Calculated properties

r²SCAN run on Li2HgSiTe4 (I-42m) (remark: doubtful) finished: hole mass (harmonic mean over directions) = 1.014 m_e